Magnesium replacing copper at the pure edge (1/2)⟨110⟩ dislocation in Cu (copper) (No. 225) (b = 1/2⟨110⟩, ξ ∥ ⟨112⟩, (111) glide plane, defect repeated periodically every 8.7 Å along the line) was studied in r2SCAN on PBEsol geometries (remark: this method missed its lab check), where its binding energy to the dislocation (positive = attractive) equals 0.32 eV.
Rhodium replacing tungsten at the pure edge (1/2)⟨111⟩ dislocation in W (tungsten) (No. 229) (b = 1/2⟨111⟩, ξ ∥ ⟨112⟩, (110) glide plane, defect repeated periodically every 7.7 Å along the line) was studied in PBEsol (remark: the same calculation in r2SCAN missed its lab check), where its binding energy to the dislocation (positive = attractive) equals 1.48 eV.
Ge on Rh's site at the 1/2⟨110⟩ 60° dislocation in Rh (Fm-3m) (Burgers vector 1/2⟨110⟩, line along ⟨110⟩, glide plane (111), one defect per 8.0 Å of line) was studied in PBEsol (remark: the same calculation in r2SCAN missed its lab check in other metals), where its binding energy to the dislocation (positive = attractive) equals 0.42 eV.
Cl_i at the pure edge dislocation, b = (1/2)⟨111⟩, in Mo (molybdenum) (No. 229) (b = 1/2⟨111⟩, ξ ∥ ⟨112⟩, (110) glide plane, defect repeated periodically every 7.7 Å along the line) was studied in PBEsol (remark: the same calculation in r2SCAN missed its lab check in other metals), where its binding energy to the dislocation (positive = attractive) equals 4.79 eV.
W interstitial at the Lomer dislocation in Si (silicon) (No. 227) (Burgers vector 1/2⟨110⟩, line along ⟨110⟩, glide plane (001), core structure: 5/7 ring, one defect per 15.4 Å of line) was studied in HSE06 on r2SCAN geometries (remark: the same calculation in r2SCAN missed its lab check; the crystal between the cell's cores is strongly sheared), where its defect–dislocation binding energy for q = 0, positive for attraction equals 1.20 eV.
The Si vacancy at the C core of the basal 90° Shockley partial in SiC (silicon carbide) (No. 186) (4H polytype, Burgers vector 1/3⟨1-100⟩, line along ⟨11-20⟩, glide plane (0001), core structure: glide set, with the single-period reconstruction, one defect per 12.3 Å of line) was studied in dielectric-dependent r2SCAN hybrid on r2SCAN geometries (remark: the same calculation in r2SCAN missed its lab check in Si; may include the metastable core's own relaxation; a neighbour fills the vacancy at the core or in the bulk), where its dislocation binding energy with the Fermi level at the middle of the band gap, positive if attractive, defect charge +1 in the bulk and 0 at the dislocation core equals 3.57 eV.
Within dielectric-dependent r2SCAN hybrid on r2SCAN geometries, Ni_Ge at the 90° Shockley partial in Ge (germanium) (No. 227) (Burgers vector 1/6⟨112⟩, line along ⟨110⟩, glide plane (111), core structure: glide set, with the double-period reconstruction, one defect per 16.1 Å of line) (remark: the same calculation in r2SCAN missed its lab check in Si; an electronic state is unsure) is found to have a dislocation binding energy with the Fermi level at the middle of the band gap, positive if attractive, defect charge -1 in the bulk and -2 at the dislocation core of 0.90 eV.
Fe_Ga at the Ga core of the 90° Shockley partial dislocation in GaAs (gallium(III) arsenide) (No. 216) (Burgers vector 1/6⟨112⟩, line along ⟨110⟩, glide plane (111), core structure: glide set, with the double-period reconstruction, one defect per 16.0 Å of line) was studied in HSE06 on r2SCAN geometries (remark: the same calculation in r2SCAN missed its lab check in Si; includes the potential of a charged line, which depends on the cell), where its defect–dislocation binding energy for q = -1, positive for attraction equals 0.12 eV.
Within RPBE on PBEsol geometries, substitutional Mg on the Ru site at a prismatic ⟨a⟩ edge dislocation in Ru (ruthenium metal) (No. 194) (dislocation with 1/3⟨11-20⟩ Burgers vector on the (1$\bar{1}$00) slip plane, line sense along [0001], supercell length 8.5 Å per defect along the line) (remark: the same calculation in r2SCAN missed its lab check in other metals) is found to have a binding energy to the dislocation (positive = attractive) of 1.77 eV.
C interstitial at a basal ⟨a⟩ edge dislocation in Co (cobalt) (No. 194) (1/3⟨11-20⟩(0001) slip system, line direction ξ = ⟨1-100⟩, 1 defect per 8.7 Å of line length) was studied in r2SCAN on RPBE geometries (remark: this method missed its lab check in other metals; this method wrongly puts fcc cobalt below hcp), where its binding energy to the dislocation (positive = attractive) equals 0.22 eV.
Within RPBE, chromium replacing iron at the pure edge (1/2)⟨111⟩ dislocation in Fe (iron) (No. 229) (b = 1/2⟨111⟩, ξ ∥ ⟨112⟩, (110) glide plane, defect repeated periodically every 7.0 Å along the line) (remark: the same calculation in r2SCAN missed its lab check; only the best place tried, as it's hardly bound or is repelled; functionals differ widely in iron) is found to have a binding energy to the dislocation (positive = attractive) of -0.04 eV.
Cu interstitial at a threading edge dislocation in GaN (gallium(III) nitride) (No. 186) (Burgers vector 1/3⟨11-20⟩, line along [0001], glide plane (1-100), core structure: 5/7 ring, one defect per 10.4 Å of line) was studied in HSE06 on r2SCAN geometries (remark: the same calculation in r2SCAN missed its lab check in Si), where its defect–dislocation binding energy for q = +1, positive for attraction equals 3.37 eV.
Within RPBE on PBEsol geometries, Au-site Mn impurity at the 60° dislocation (b = 1/2⟨110⟩) in Au (gold) (No. 225) (b = 1/2⟨110⟩, ξ ∥ ⟨110⟩, (111) glide plane, defect repeated periodically every 8.7 Å along the line) (remark: the same calculation in r2SCAN missed its lab check in other metals; only the best place tried, as it's hardly bound or is repelled) is found to have a binding energy to the dislocation (positive = attractive) of 0.00 eV.
Sn on C's site at the perfect 60° dislocation in C (Fd-3m) (Burgers vector 1/2⟨110⟩, line along ⟨110⟩, glide plane (111), core structure: glide set, with a 5/7 ring and its core atoms paired along the line, one defect per 10.1 Å of line) was studied in HSE06 on r2SCAN geometries (remark: the same calculation in r2SCAN missed its lab check in Si), where its segregation energy to the dislocation with E$_{F}$ at VBM + 0.05 eV, sign chosen so that positive means attraction equals 7.76 eV and its segregation energy to the dislocation with E$_{F}$ at VBM + 4.3 eV, sign chosen so that positive means attraction equals 9.22 eV.
Sc on Ir's site at the 1/2⟨110⟩ 60° dislocation in Ir (Fm-3m) (Burgers vector 1/2⟨110⟩, line along ⟨110⟩, glide plane (111), one defect per 8.1 Å of line) was studied in r2SCAN on PBEsol geometries (remark: this method missed its lab check in other metals), where its binding energy to the dislocation (positive = attractive) equals 0.94 eV.